We ran DFT-r2SCAN on Ba3Ag2Si2 in C2/m, no. 12 and found that its color coordinate L* is 73, its a* is -4, its colour coordinate b* is 8 and its chroma C* is 9.
When La3Ag3Ga8 in Immm is calculated with DFT-r2SCAN, the color coordinate L* is 82, the a* is -1, the colour coordinate b* is -2 and the chroma C* is 2.
When FeNi2Zn in I4/mmm is calculated with DFT-r2SCAN, the color coordinate L* is 83, the a* is -1, the colour coordinate b* is -1 and the chroma C* is 2.
When Ta4BC2 in Cmcm, no. 63 is calculated with DFT-r2SCAN, the color coordinate L* is 79, the a* is 1, the colour coordinate b* is 7 and the chroma C* is 7.